DFT results

surface dissociation step Al(CH2CHCH2)I* + * → Al(CH2CHCH2)* + I* on Al/Ir-terminated IrAl(110) / r2SCAN+rVV10//rev-vdW-DF2 (remark: this method puts whole depositions too far uphill) / energy of reaction with all species adsorbed separately: -0.10 eV
sapphire (Al2O3), Ga replacing Al neighboring F replacing O, charge -1, atom: F with 3 Al at 1.77 to 2.05 Å, 1 O at 2.21 Å and 1 Ga at 2.31 Å, part of the defect / HSE06 ΔSCF on r2SCAN geometries (remark: such values missed their lab check, which had only other elements) / F 1s XPS chemical shift vs. F on the O site (q = +1): -1.98 eV
antipolar Pbca HfO2 (210) slab in vacuum (7 cation layers), 10.0 x 5.2 x 5.0 Å reference cell for hkl, uncovered surfaces / r2SCAN+rVV10 (remark: not checked against measurements) / effective co-ordination number of cation layer 1, counting inwards from the face whose vacuum level is higher: 4.6 / effective co-ordination number of cation layer 2, counting inwards from the face whose vacuum level is higher: 6.7 / effective co-ordination number of cation layer 3, counting inwards from the face whose vacuum level is higher: 6.8 / effective co-ordination number of cation layer 4, counting inwards from the face whose vacuum level is higher: 6.8 / effective co-ordination number of cation layer 5, counting inwards from the face whose vacuum level is higher: 6.9 / effective co-ordination number of cation layer 6, counting inwards from the face whose vacuum level is higher: 6.7
3C-SiC, silicon monovacancy (V_Si), N_defect = 1e20 cm^-3, charge state +2, free-carrier scattering omitted / r2SCAN + T-matrix and Boltzmann transport (remark: this method missed its lab check on dopants that give free carriers; the defect's scattering is probably a little low; may not be converged in the phonon mesh; the change in the bonds probably reaches beyond the atoms calculated; rough, as its electronic state depends on the k-points; a lower structure may have been missed; this charge state may not be the stable one) / phonon thermal conductivity at 200 K: 254 W/m·K / phonon thermal conductivity at 400 K: 153 W/m·K / phonon thermal conductivity at 600 K: 113 W/m·K
an isolated pair of neutral Ti and Pb atoms, lowest electronic state found, relative to the separate atoms / scalar-relativistic CCSD(T) (remark: not checked against measurements; lacks spin-orbit coupling, which matters here) / E_int at R = 1.8 Å: 7.279 eV / E_int at R = 2 Å: 2.265 eV / E_int at R = 2.2 Å: 0.514 eV
the fcc Rh(111) / about 5 Å of melt-quenched TaN / fcc Rh(111) junction, the lowest in energy of 3 small samples, listed from the bottom up, close-packed rows parallel, the two leads aligned / LAK + Landauer transport (remark: the same calculation in r2SCAN missed its lab check on sharp joins of pure metals; a learned potential made the glass) / AR: 3.66 fΩ m² / mean electron reflectance: 89.2 % / Landauer conductance divided by cross-sectional area: 0.2433 ×10¹⁵ S/m²
amorphous In-Ga-Zn-O (In:Ga:Zn = 4:1:1), In atom (bonded to 5 O; 3.62 Å from the defect) at an O vacancy holding one H (charge +1; as H on metal; the missing O was bonded to 1 In and 2 Ga; nearest metals Ga at 1.8 Å, In at 2.3 Å, Ga at 2.7 Å, In at 3.6 Å and In at 3.6 Å) / DFT-r2SCAN (remark: not checked against measurements; a learned potential made the glass; without the cell's charged background, about 0.2 eV higher per unit of positive charge; with the core hole its sign may differ) / initial-state chemical shift of the In 1s binding energy from its mean in the defect-free film: 0.14 eV / initial-state indium 1s core-electron binding energy minus that of the same atom without the defect: -0.03 eV
Cl at the Cu(001)/TiN(001) coincidence interface, one impurity atom per 0.83 nm², near-coincidence match of 13:9 surface cells, in-plane rotation 33.7°, misfit accommodated by straining TiN 1.5% and 1.5% / DFT-PBEsol (remark: not checked against measurements; an idealized interface, with no sites tried inside the TiN) / impurity segregation energy from substitutional solution in bulk copper, energetically most favourable site (negative if bound): -1.65 eV
gas-phase reaction In(OMe)3 → InH(OMe)2 + HCHO / r2SCAN-D4//PBE0-D3(BJ) (remark: not checked against measurements) / heat of reaction at 298 K (ΔH, negative if exothermic): 94.2 kJ mol⁻¹
O* + HI* → I* + OH* on Cu(111) / RPBE//rev-vdW-DF2 (remark: not checked against measurements) / energy of reaction with all species adsorbed separately: -2.01 eV
orthorhombic barium magnesium iridium germanide (Ba2MgIr4Ge4) [Cmcm, #63], r2SCAN-relaxed structure, b < a < c / r2SCAN + spin-orbit coupling + Boltzmann transport with a constant relaxation time (remark: the same calculation in r2SCAN missed its lab check on Hall coefficients for a constant mean free path; a component's sign depends on the scattering that is assumed; so anisotropic that a polycrystal's value can lie far from the mean) / ordinary low-field Hall coefficient RH for B ∥ a at 295 K (negative for electrons): -3.24 ×10⁻¹⁰ m³/C / ordinary RH at 295 K (H ∥ b, low-field limit, negative if electron-like): -12.8 ×10⁻¹⁰ m³/C / ordinary weak-field Hall coefficient at 295 K with the field along the c axis (negative for electron-like carriers): -4.95 ×10⁻¹⁰ m³/C / direction-averaged initial slope dρ_H/dB of the ordinary Hall resistivity at 295 K (negative if electron-like): -7.00 ×10⁻¹⁰ m³/C
h-BN, H replacing N / r2SCAN+rVV10 with HSE06 band edges / ZPL (e⁻ capture at q = +2): 3.94 eV / lattice reorganization energy λ (e⁻ capture, initial q = +2): 1.72 eV / ⟨ħω⟩ (e⁻ capture, initial q = +2): 66 meV / classical NMP barrier (e⁻ capture, initial charge state +2): 0.72 eV / full width at half maximum of the emission band at 300 K for electron capture at charge +2: 0.86 eV
near-interface As dangling-bond trap with Al, Ga and In back bonds (one of each) for Al2O3 on As-terminated In0.5Ga0.5As(001), 1.0 Å into the In0.5Ga0.5As from interface 2, the lower As-terminated (001) face of In0.5Ga0.5As against Al2O3, total charge +1, reaction: As-H + H on an anion → bare As + H2 / DFT-r2SCAN (remark: one path at one site in one model; the bonds that change differ from those named; an end point may not be fully relaxed; more than one step, with one saddle converged; the path dips below its start; only H's modes are counted, with one too many at the saddle; not checked against measurements) / forward-barrier shift from zero-point motion with hydrogen: -0.126 eV / ZPE(TS) − ZPE(initial state), D isotope: -0.089 eV / zero-point energy correction to the reverse barrier for hydrogen: 0.000 eV / ΔE_ZPE,rev (D): 0.000 eV / reaction-energy shift from zero-point motion for ¹H: -0.126 eV / zero-point energy correction to the reaction energy, with deuterium: -0.089 eV
H atom transfer from adsorbed CH3C(CH)CH3 to the Al-terminated Al3Ti(110) surface, leaving CH3C(C)CH3* / r2SCAN+rVV10//rev-vdW-DF2 (remark: the same calculation in rev-vdW-DF2 missed its lab check) / activation barrier relative to the adsorbed reactant: 0.56 eV
amorphous In-Ga-Zn oxide (In:Ga:Zn = 3:2:1), Ga atom (neighbours O at 1.83, 1.83, 1.86 and 1.93 Å; nearest metal In at 2.95 Å; 4.88 Å from the defect) at an O vacancy (charge +1; the missing O was bonded to 1 In, 1 Ga and 1 Zn; nearest metals In at 2.2 Å, Ga at 2.5 Å, Zn at 2.6 Å, Zn at 2.7 Å and In at 3.4 Å) / DFT-r2SCAN (remark: not checked against measurements; a learned potential made the glass; it may ionize in a larger cell; this method's Ga and In couplings were 30 to 70% too small in two measured radicals; the isotropic part lacks core polarization; this form is never the stable one in HSE06) / ⁶⁹Ga Fermi-contact hyperfine constant: 149 MHz / smallest-magnitude principal value of the ⁶⁹Ga hyperfine tensor: 147 MHz / principal value of A(⁶⁹Ga) with the second-largest magnitude: 147 MHz / ⁶⁹Ga hyperfine tensor eigenvalue of greatest magnitude: 154 MHz
RuCpEt(CO)2 adsorbed on bare Ru(0001), coverage 0.99 per nm², reacted: split into RuC8H10O (on Ru) and CO (on Ru), 1 Ru-C bond opened / rev-vdW-DF2 (remark: the same calculation in r2SCAN+rVV10 missed its lab check; other products may be lower) / E_ads for reactive adsorption from the gas phase (negative if exothermic): -3.29 eV